Calculated properties

Ir (Fm-3m, cubic), Br_i defect, at 1 bar Br2, assuming no compound formation by r2SCAN+rVV10 on rescaled r2SCAN geometries (remark: not checked against measurements; the small cell strains the interstitial, raising its energy) -> log10 of the solubility in Br atoms per host atom (100 °C) -154.7, log10 of the solubility in Br atoms per host atom (400 °C) -88.1, log10 of the solubility in Br atoms per host atom (800 °C) -57.2
W (Im-3m, cubic), Br–vacancy complex, exposed to HBr and H2 at 1 bar each, equilibrium vacancy population, compound formation suppressed by PBEsol on rescaled r2SCAN geometries (remark: not checked against measurements) -> log10 of the solubility in Br atoms per host atom (100 °C) -65.7, log10 of the solubility in Br atoms per host atom (400 °C) -38.2, log10 of the solubility in Br atoms per host atom (800 °C) -25.4
Mo (Im-3m), interstitial Br, under 1 bar of Br2, if no compound forms by r2SCAN+rVV10 on rescaled r2SCAN geometries (remark: not checked against measurements; the small cell strains the interstitial, raising its energy) -> log10 of the solubility in Br atoms per host atom (100 °C) -120.0, log10 of the solubility in Br atoms per host atom (400 °C) -68.3, log10 of the solubility in Br atoms per host atom (800 °C) -44.2
NiAl (Pm-3m), interstitial Br, under 1 bar of Br2, if no compound forms by r²SCAN (remark: not checked against measurements; the small cell strains the interstitial, raising its energy) -> log10 of the solubility in Br atoms per host atom (100 °C) -110.5, log10 of the solubility in Br atoms per host atom (400 °C) -63.1, log10 of the solubility in Br atoms per host atom (800 °C) -41.1